We ran DFT (PBE) on a germanium substitutional on boron in InBP$_2$ (P-4m2, tetragonal) (1 in 8) and found that its a is 3.675 Å, its cell parameter along the c axis is 5.579 Å, its average nearest-neighbor distance at the 4-coordinate dopant site is 2.503 Å and its relative variation of the volume per atom is 4.244 %.
We ran vdW-DF-cx on the (111) facet of vacancy-ordered double perovskite cesium hexabromostannate(IV) (12.5 Å film) and found that its E$_{vac}$ − E$_{CBM}$ is 4.5 eV.
We ran DFT (PBE) on the (11-20) surface of InGaAlP3 (P3m1) (7.9 Å film) and found that its VBM depth below vacuum is 5.5 eV.
As measured, the (110) surface of ZnSe (F-43m) has a surface energy of 0.6 J/m² ((110) face, fracture energy, fracture experiments). We ran DFT-LDA on the (110) surface of zinc-blende ZnSe (F-43m) (12.0 Å film) (remark: doubtful: it includes the strain energy of another functional's geometry) and found that its surface energy is 0.5 J/m^2.